According to rev-vdW-DF2//r²SCAN+rVV10, NbF5 on the (101) face of low-cristobalite SiO2 bearing 4.9 single silanol groups per nm² (coverage 0.61 per nm², intact) (remark: the same calculation in r2SCAN+rVV10 missed its lab check; counts from the monomer, though the vapour can be largely dimers) has an adsorption energy (negative if bound) of -1.04 eV.